* Cu [Fm-3m], step running along the [001] direction on the (110) facet, 1 ML high, unreconstructed: r²SCAN+rVV10 on rescaled PBEsol geometries (remark: not checked against measurements; not resolved from the numerical error) step-step interaction coefficient A (energy per unit length A/w², terrace width w) 29 meV Å
* Rh [Fm-3m], close-packed B-type step (triangular microfacet) on the (111) surface, 1 ML high, unreconstructed: r²SCAN+rVV10 on rescaled PBEsol geometries (remark: not checked against measurements; run without spin, though a magnetic state lies lower; not resolved from the numerical error) step-step interaction coefficient A (energy per unit length A/w², terrace width w) 193 meV Å